Simulation summary

At the r²SCAN+D3(BJ)-ATM level, the (101) surface of scheelite-type LuVO4 (I41/a) (13.5 Å film) (remark: doubtful: it includes the strain energy of another functional's geometry) shows a surface energy of 1.28 J/m².